Calculated properties

The (010) face of barylite-1O (BaBe₂Si₂O₇) was studied in band alignment (HSE06, as a correction to r²SCAN) (remark: about 0.6 eV less on a face of like energy), where its HSE06 valence band offset (hole barrier) from InP equals 2.18 eV and its HSE06 limiting barrier height from InP at the most stable surface equals 2.18 eV.